First-principles data

Task: estimate the GGA-PBEsol result for IrRh3P8 in #1 (remark: doubtful).
Answer: orientationally averaged effective hole mass (harmonic average) 0.305 mₑ

Q: What does LDA give for CsK2CdF5 in #71 (remark: doubtful)?
A: The orientationally averaged effective hole mass (harmonic average) is 1.764 mₑ.